Calculated properties

We ran transition-state theory on optB88-vdW//r2SCAN+rVV10 on the reaction MoO2Cl2 → MoO2Cl2* (between the inhibitors) at a full inhibitor layer of pivalic acid (bound by tBuCOOH → C5H9O2* + ½ H2; 3.9 per nm²), less one molecule per cell, on bare TiN(100) (1.78 nm² cell, gas at 10 Pa) (remark: not checked against measurements; from a constrained structure, not a true saddle; the adsorbed precursor is ionized, so this holds only at about one per cell; the top may be a constrained point on the way into the layer; with estimated vibrations) and found that its log10 of the net rate per site in s⁻¹ at 250 °C, for this reaction in the absence of competing ones is 0.7, its log10 of the net rate per site in s⁻¹ at 400 °C, for this reaction in the absence of competing ones is 0.2 and its log10 of the net rate per site in s⁻¹ at 550 °C, for this reaction in the absence of competing ones is -0.2.

We ran transition-state theory on rev-vdW-DF2//r2SCAN+rVV10 on the reaction O-[C4H12NSi]* + HfCp2Cl2 → O-Hf(C5H5)2Cl* + [C4H12NSi]Cl (HfCp2Cl2 = dichlorobis(cyclopentadienyl)hafnium) at a full inhibitor layer of bis(dimethylamino)dimethylsilane (bound by SiMe2(NMe2)2 + H* → SiC4H12N* + C2H7N; 2.1 per nm²), less one molecule per cell, on a-SiO2 (4.1 OH/nm²) (1.45 nm² cell, gas at 10 Pa) (remark: not checked against measurements; a spectator ligand has slipped on or left its metal; one patch of a glass that a learned potential made; the reference layer relaxed to a lower form; the slab has a lower form; with estimated vibrations) and found that its log10 of the net rate per site in s⁻¹ at 150 °C, for this reaction in the absence of competing ones is -28.2, its log10 of the net rate per site in s⁻¹ at 250 °C, for this reaction in the absence of competing ones is -23.2 and its log10 of the net rate per site in s⁻¹ at 350 °C, for this reaction in the absence of competing ones is -19.8.

When the reaction MoO2Cl2 → MoO2Cl* + Cl* at a full inhibitor layer of methanethiol (bound by MeSH → CH3S* + ½ H2; 7.8 per nm²), less one molecule per cell, on Mo(110) (clean surface) (1.54 nm² cell, gas at 10 Pa) is calculated with transition-state theory on rev-vdW-DF2//r2SCAN+rVV10 (remark: not checked against measurements; a product has no bond to the surface, and might desorb; its electronic state is in doubt; the product can fall back, so it assumes a further step that takes 1 s; with estimated vibrations), the log10 of the net rate per site in s⁻¹ at 250 °C, for this reaction in the absence of competing ones is -16.4, the log10 of the net rate per site in s⁻¹ at 400 °C, for this reaction in the absence of competing ones is -12.7 and the log10 of the net rate per site in s⁻¹ at 550 °C, for this reaction in the absence of competing ones is -12.1.

We ran transition-state theory on rev-vdW-DF2//r2SCAN+rVV10 on the reaction HfCl4 → HfCl3* + Cl* at a full inhibitor layer of acetic acid (bound by AcOH + OH* → C2H3O2* + H2O; 6.7 per nm²), less one molecule per cell, on amorphous HfO2 with 6.7 OH per nm² (1.19 nm² cell, gas at 10 Pa) (remark: not checked against measurements; one patch of a glass that a learned potential made; the product can fall back, so it assumes a further step that takes 1 s; with estimated vibrations) and found that its log10 of the net rate per site in s⁻¹ at 150 °C, for this reaction in the absence of competing ones is -14.4, its log10 of the net rate per site in s⁻¹ at 250 °C, for this reaction in the absence of competing ones is -12.4 and its log10 of the net rate per site in s⁻¹ at 350 °C, for this reaction in the absence of competing ones is -12.5.

We ran transition-state theory on r2SCAN+rVV10 on the reaction [C4H10O3P]H* + HfCl4 → [C4H10O3P]HfCl3* + HCl at a full inhibitor layer of butylphosphonic acid (bound by BuPO3H2 → PC4H10O3* + ½ H2; 5.7 per nm²), less one molecule per cell, on Ru(0001) (clean surface) (1.57 nm² cell, gas at 10 Pa) (remark: not checked against measurements; from a constrained structure, not a true saddle; the reference layer relaxed to a lower form; the top may be a constrained point on the way into the layer; with estimated vibrations) and found that its log10 of the net rate per site in s⁻¹ at 150 °C, for this reaction in the absence of competing ones is -12.7, its log10 of the net rate per site in s⁻¹ at 250 °C, for this reaction in the absence of competing ones is -10.2 and its log10 of the net rate per site in s⁻¹ at 350 °C, for this reaction in the absence of competing ones is -8.5.

When the reaction O-H* + Hf(NMe2)4 → O-Hf(NMe2)3* + HNMe2 (Hf(NMe2)4 = tetrakis(dimethylamido)hafnium) at a full inhibitor layer of bis(dimethylamino)dimethylsilane (bound by SiMe2(NMe2)2 + H* → SiC4H12N* + C2H7N; 1.4 per nm²) on Cu2O(100) with 5.6 bridging OH per nm² (a model of copper's native oxide) (1.43 nm² cell, gas at 10 Pa) is calculated with transition-state theory on optB88-vdW//r2SCAN+rVV10 (remark: not checked against measurements; an unconfirmed saddle; with estimated vibrations), the log10 of the net rate per site in s⁻¹ at 150 °C, for this reaction in the absence of competing ones is -0.4, the log10 of the net rate per site in s⁻¹ at 250 °C, for this reaction in the absence of competing ones is -1.4 and the log10 of the net rate per site in s⁻¹ at 350 °C, for this reaction in the absence of competing ones is -2.0.

We ran transition-state theory on optB88-vdW//r2SCAN+rVV10 on the reaction MoCl5 → MoCl4* + Cl* at a full inhibitor layer of (dimethylamino)dimethyl(octyl)silane (bound by SiMe2(nOct)(NMe2) + H* → SiC10H23* + C2H7N; 2.7 per nm²), less one molecule per cell, on a-Al2O3 (7.2 OH/nm²) (1.11 nm² cell, gas at 10 Pa) (remark: not checked against measurements; energies may be too low, as the slab itself rearranged; from a constrained structure, not a true saddle; in the adsorbed product the ligand only bridges to the surface; one patch of a glass that a learned potential made; the product can fall back, so it assumes a further step that takes 1 s; the slab has a lower form; the top may be a constrained point on the way into the layer; with estimated vibrations) and found that its log10 of the net rate per site in s⁻¹ at 250 °C, for this reaction in the absence of competing ones is -5.4, its log10 of the net rate per site in s⁻¹ at 400 °C, for this reaction in the absence of competing ones is -7.3 and its log10 of the net rate per site in s⁻¹ at 550 °C, for this reaction in the absence of competing ones is -8.5.

We ran transition-state theory on optB88-vdW//r2SCAN+rVV10 on the reaction N-H* + Hf(NO3)4 → N-Hf(NO3)3* + HNO3 on non-crystalline Si3N4 with 4.3 surface NH2 and 4.3 surface NH per square nanometer (1.16 nm² cell, gas at 10 Pa) (remark: r2SCAN+rVV10 missed its lab check on sticking probabilities; crowded by its periodic images; its edge-sharing tetrahedra may be unusually reactive; one patch of a glass that a learned potential made; the slab has a lower form) and found that its log10 of the net rate per site in s⁻¹ at 150 °C, for this reaction in the absence of competing ones is -0.2, its log10 of the net rate per site in s⁻¹ at 250 °C, for this reaction in the absence of competing ones is 2.3, its log10 of the net rate per site in s⁻¹ at 350 °C, for this reaction in the absence of competing ones is 2.6 and its log10 of the net rate per site in s⁻¹ at 450 °C, for this reaction in the absence of competing ones is 1.8.

When the reaction BuPO3H2 → O2P(OH)Bu* + H* (by O-H scission; BuPO3H2 = butylphosphonic acid) on bare W(110) (1.13 nm² cell, gas at 10 Pa) is calculated with transition-state theory on optB88-vdW//r2SCAN+rVV10 (remark: r2SCAN+rVV10 missed its lab check on sticking probabilities), the log10 of the net rate per site in s⁻¹ at 150 °C, for this reaction in the absence of competing ones is 4.3, the log10 of the net rate per site in s⁻¹ at 250 °C, for this reaction in the absence of competing ones is 4.3, the log10 of the net rate per site in s⁻¹ at 350 °C, for this reaction in the absence of competing ones is 4.3 and the log10 of the net rate per site in s⁻¹ at 450 °C, for this reaction in the absence of competing ones is 4.2.

We ran transition-state theory on ωB97M-V//r2SCAN+rVV10 on the reaction O-H* + Zr(NMe2)4 → O-Zr(NMe2)3* + HNMe2 (Zr(NMe2)4 = tetrakis(dimethylamido)zirconium) at a full inhibitor layer of (dimethylamino)trimethylsilane (bound by SiMe3(NMe2) + H* → SiC3H9* + C2H7N; 3.0 per nm²) on monoclinic ZrO2(-111), hydroxylated (4.5 bridging OH per nm²) (1.33 nm² cell, gas at 10 Pa) (remark: not checked against measurements; a higher saddle may lie on the way; no saddle was found; the products lie above the transition state; with estimated vibrations) and found that its log10 of the net rate per site in s⁻¹ at 150 °C, for this reaction in the absence of competing ones is -38.9, its log10 of the net rate per site in s⁻¹ at 250 °C, for this reaction in the absence of competing ones is -32.9 and its log10 of the net rate per site in s⁻¹ at 350 °C, for this reaction in the absence of competing ones is -28.8.

When the reaction HfCp(OMe)3 → HfC8H14O3(H)* (in which the surface's O-H bond parts, with what it took from the surface in brackets; HfCp(OMe)3 = (cyclopentadienyl)trimethoxohafnium) on a-Ta2O5 (4.7 OH/nm²) (1.27 nm² cell, gas at 10 Pa) is calculated with transition-state theory on ωB97M-V//r2SCAN+rVV10 (remark: r2SCAN+rVV10 missed its lab check on sticking probabilities; from a constrained structure, not a true saddle; includes a rearrangement of the surface; one patch of a glass that a learned potential made; the product can fall back, so it assumes a further step that takes 1 s; the slab has a lower form; with estimated vibrations), the log10 of the net rate per site in s⁻¹ at 150 °C, for this reaction in the absence of competing ones is 0.3, the log10 of the net rate per site in s⁻¹ at 250 °C, for this reaction in the absence of competing ones is 0.4, the log10 of the net rate per site in s⁻¹ at 350 °C, for this reaction in the absence of competing ones is -0.9 and the log10 of the net rate per site in s⁻¹ at 450 °C, for this reaction in the absence of competing ones is -3.5.

We ran transition-state theory on r2SCAN+rVV10 on the reaction O-H* + Ru(EtCp)2 → O-Ru(EtCp)* + EtCpH (Ru(EtCp)2 = bis(ethylcyclopentadienyl)ruthenium) at a full inhibitor layer of ethanol (bound by EtOH + OH* → C2H5O* + H2O; 4.1 per nm²), less one molecule per cell, on a-TiO2 (4.1 OH/nm²) (1.46 nm² cell, gas at 10 Pa) (remark: not checked against measurements; an unconfirmed saddle; one patch of a glass that a learned potential made; the separated products may be too high; with estimated vibrations) and found that its log10 of the net rate per site in s⁻¹ at 150 °C, for this reaction in the absence of competing ones is -21.3, its log10 of the net rate per site in s⁻¹ at 250 °C, for this reaction in the absence of competing ones is -16.9 and its log10 of the net rate per site in s⁻¹ at 350 °C, for this reaction in the absence of competing ones is -14.2.